DFT results

Calculations on Sr2ZnSbN (space group P21/m) with r2SCAN+rVV10 yield a second-order elastic constant C11 of 99.0 GPa, a second-order elastic constant C12 of 30.2 GPa, a second-order elastic constant C13 of 30.0 GPa, a second-order elastic constant C22 of 127 GPa, a second-order elastic constant C23 of 26.0 GPa and a second-order elastic constant C33 of 80.2 GPa.
Calculations on KSrCrBr6 (space group P-31c) with r2SCAN+U+rVV10 yield an electron DOS effective mass of 11 m0, an effective density of states in the conduction band at 300 K of 9.8e+20 per cm³, a CB1–CB2 separation within the CBM spin channel of 0.00 eV, a spin splitting between the conduction band edges of 1.54 eV, a mh* of 8.0 m0 and a density-of-states mass md* for holes of 13 m0.
With r2SCAN, we obtain for Sr2CaNi7B2 (space group R-3m) a G-modulus of 48.9 GPa, an E of 126 GPa, a Poisson's ratio ν of 0.29, a density ρ of 6.41 g/cc, a bulk modulus (K) of 101 GPa and a universal anisotropic index of 0.22.
Calculations on Ti4MnSb2 (space group I4/mcm) with r2SCAN yield a free-carrier plasma frequency of 1.88 eV, an rms band velocity at the Fermi level of 2.51 ×10⁵ m/s, a ρλ of 37.8 ×10⁻¹⁶ Ω m², a smallest principal plasma frequency of 1.20 eV, a largest intraband plasma frequency of 2.78 eV and a ρ × λ (best axis) of 18.8 ×10⁻¹⁶ Ω m².
Calculations on TiFeGe2 (space group P4/nmm) with r2SCAN yield a mean Bader atomic volume of titanium of 10.5 Å3, a mean Bader atomic volume of iron of 12.5 Å3 and a mean Bader atomic volume of germanium of 18.4 Å3.
With r2SCAN+rVV10, we obtain for RaPbF4 (space group P4/nmm) a V/N of 17.7 Å3/atom.
With r2SCAN+rVV10, we obtain for Fr6SnCl8 (space group R-3) a second-order elastic constant C11 of 29.7 GPa, a second-order elastic constant C12 of 9.7 GPa, a second-order elastic constant C13 of 10.6 GPa, a second-order elastic constant C33 of 31.7 GPa, a second-order elastic constant C44 of 1.6 GPa and a second-order elastic constant C14 of -0.6 GPa.
With r2SCAN, we obtain for MgTiIr2 (space group Fm-3m) an E_f of -0.86 eV atom⁻¹.
Calculations on gadolinium orthogallate (GdGaO3) (space group Pnma) with HSE06 yield a calculated Eg^dir of 5.73 eV.
With r2SCAN, we obtain for TaFe6P4 (space group P-6m2) a G-modulus of 98.7 GPa, an E of 245 GPa, a Poisson's ratio ν of 0.24, a density ρ of 8.30 g/cc, a bulk modulus (K) of 155 GPa and a universal anisotropic index of 0.04.
Calculations on Sc12Fe6Sb (space group Im-3) with r2SCAN yield an average Sc Bader charge of 1.19 e, an average Fe Bader charge of -1.93 e and an average Sb Bader charge of -2.25 e.
Calculations on NiCu5Au4 (space group P4/mmm) with r2SCAN yield a mean Bader atomic volume of nickel of 11.5 Å3, a mean Bader atomic volume of copper of 11.0 Å3 and a mean Bader atomic volume of gold of 17.8 Å3.
Calculations on LiPtIn2 (space group Fm-3m) with r2SCAN yield an unscreened Drude plasma frequency ħω_p of 7.24 eV, a lowest plasmon energy of 12.36 eV, a fraction of incident sunlight absorbed by an opaque specimen of 35 %, a luminous transmittance T_lum for a 10 nm thin film of 32 % and an interband ε2 averaged over 800–2500 nm of 9.3.
With r2SCAN+rVV10, we obtain for C12H28N6NiO6 (space group P-1) an occupation n_2p per C atom of 2.8, a VBM-referenced center of mass of the occupied C 2p partial DOS of -6.69 eV, an occupation n_2p per O atom of 4.4 and a VBM-referenced center of mass of the occupied O 2p partial DOS of -4.74 eV.
Calculations on RuSe (space group P4/nmm) with HSE06 yield a calculated VBM–CBM gap of 0.00 eV.
With r2SCAN+rVV10, we obtain for C16H24CdN8O8 (space group P-1) an effective hole mass 9° away from the [1−10] direction of 2.5 m0 and an effective hole mass 10° away from the [110] direction of 7.2 m0.